Computed values

Q: What does LDA give for C5H8N4O4 (Cc) (at 2 GPa)?
A: The hole effective mass (harmonic mean over directions) is 2.774 mₑ.

Task: estimate the MACE-MPA-0 (machine-learned potential) result for Sn4CSi3 (Amm2).
Answer: lowest optical phonon frequency at Γ (imaginary shown as negative) 58.60 1/cm

Task: estimate the PBEsol result for NiCoFe5 (R3m) (ε_biax = +4.5% in the (10-10) plane, all other strains zero) (remark: doubtful: the cells may be in different spin or electronic states, so their differences needn't come from the stated change).
Answer: net magnetic moment μ 1.21 μ_B/atom

Q: What does r2SCAN+D3(BJ) give for C5H5Br5 (P21/c)?
A: The minimum distance from C to its nearest neighbors is 1.084 Å and the maximum first-shell C–neighbour separation r_max is 1.091 Å.